Simulation summary

Formula  Space group  Method  Formation energy from the elements [eV/atom]
ThMoTe2O9  C2/c  DFT-r2SCAN  -2.13